DFT results

Task: estimate the r2SCAN with spin–orbit coupling result for BiCdSe2Cl in C2/m.
Answer: r2SCAN gap with the coupling 1.29 eV

Task: estimate the r2SCAN with spin–orbit coupling result for RbYCuBr5 in C2/c, No. 15.
Answer: r2SCAN gap with the coupling 2.25 eV

Task: estimate the r2SCAN with spin–orbit coupling result for FrNa2P in Pmmn, No. 59.
Answer: r2SCAN gap with the coupling 0.49 eV

Q: What does r2SCAN with spin–orbit coupling give for Ag2In2GeO6 in C2/m?
A: The r2SCAN gap with the coupling is 0.98 eV.

Q: What does r2SCAN with spin–orbit coupling give for Li2TlBi in Fm-3m, No. 225?
A: The r2SCAN gap with the coupling is 0.14 eV.

Task: estimate the r2SCAN with spin–orbit coupling result for Cu2SiSeS2 in Imm2.
Answer: r2SCAN gap with the coupling 0.50 eV

Task: estimate the r2SCAN with spin–orbit coupling result for TlAsClF3 in P-1, No. 2.
Answer: r2SCAN gap with the coupling 4.09 eV

Q: What does r2SCAN with spin–orbit coupling give for Ag3PdSc3O8 in C2/m?
A: The r2SCAN gap with the coupling is 1.23 eV.